Computed values

With GGA-PBE, we obtain for Sn₂GeC₃N₈ (space group No. 6) a D_calc of 5.302 g cm⁻³, an average nearest-neighbor distance of 1.600 Å, an a-axis length of 7.150 Å, a lattice constant b of 2.922 Å, a c lattice constant of 7.727 Å and a ∠(a, c) of the conventional cell of 117.3 deg.
With GGA-PBEsol, we obtain for Sn4SiGe3O16 (space group Immm) a D_calc of 6.400 g cm⁻³, an average nearest-neighbor distance of 1.896 Å, an a-axis length of 6.408 Å, a lattice constant b of 6.526 Å, a c lattice constant of 12.12 Å and an average distance from Ge to its 6 nearest neighbors of 1.922 Å.